Simulation summary

ZrSnS2Se2, sheet
functional: HSE06 hybrid DFT
theoretical band-gap energy: 0.5 eV

orthorhombic tantalum niobium phosphide (TaNb2P3) [Immm, orthorhombic]
functional: DFT (PBE)
ΔHf: -0.6 eV per atom

orthorhombic ordered PdGe0.5Si0.5 [Pmc21, orthorhombic], +1.5% shear strain between [001] and [010]
functional: DFT (PBEsol)
density of electronic states g(E) within roughly 0.2 eV on either side of the Fermi level: 0.255 states/eV per atom

PdCo2Si3 [P4mm]
functional: SevenNet-l3i5 (machine-learned potential)
remark: doubtful: it relaxed to a cell whose proportions differ from the given one's by over 8%
c44: 83.00 GPa

tetragonal Ta-Mo compound Ta3Mo [P4/mmm, tetragonal], -0.75% biaxial strain in the (001) plane
functional: DFT-LDA
unit cell dimension a: 4.517 Å
lattice constant c: 3.247 Å
volumetric mass density: 16.01 g/cm³
average nearest-neighbor distance ⟨dNN⟩: 2.781 Å
shortest Mo–neighbor distance in the first coordination shell: 2.781 Å
longest Mo bond length in the first coordination shell: 2.781 Å

trigonal tantalum tungsten molybdenum nitride (TaW2MoN4) [P-3m1, trigonal], -1.6% biaxial strain in the (0001) plane
functional: DFT (PBE)
density of electronic states g(E) within roughly 0.2 eV on either side of the Fermi level: 0.411 states/eV per atom

In2AlSbAs2 [P3m1]
functional: MACE-MPA-0 (machine-learned potential)
ΔHf: -0.2 eV per atom

anti-NiAs-type niobium nitride, started as P63/mmc
functional: PET-OMAD-S (machine-learned potential)
total energy with respect to the NaCl-type structure: -154.2 meV per atom

copper tin oxide (CuSnO2), two-dimensional crystal, +2% uniaxial strain along a shortest lattice vector
functional: PBE+D3(BJ)
theoretical band-gap energy: 0.0 eV

orthorhombic tin cadmium oxide (Sn5CdO6) [Pmm2, orthorhombic]
functional: PBE+D3(BJ)
unit cell dimension a: 3.855 Å
unit cell dimension b: 11.40 Å
lattice constant c: 4.671 Å
volumetric mass density: 6.486 g/cm³
average nearest-neighbor distance ⟨dNN⟩: 2.194 Å
shortest Cd–neighbor distance in the first coordination shell: 2.246 Å

rhombohedral Sr-Ag-Zr-Sn compound SrAg2ZrSn2 [R3m, rhombohedral], +0.8% biaxial strain in the (0001) plane
functional: WC
density of electronic states g(E) within roughly 0.2 eV on either side of the Fermi level: 0.195 states/eV per atom

tetragonal ordered Fe3Ge0.5Si0.5 [P4/mmm, tetragonal]
functional: DFT (PBEsol)
density of electronic states g(E) within roughly 0.2 eV on either side of the Fermi level: 0.809 states/eV per atom
spin polarization near the Fermi level: -60.47 %
largest single-site spin moment (m_max): 2.103 Bohr magnetons